Computed values

With r²SCAN, we obtain for Ca4 Ir6 O19 (#197) a volume-normalized absorption cross-section of a small spherical particle in water, averaged over λ = 400–700 nm of 15.9 μm² per μm³.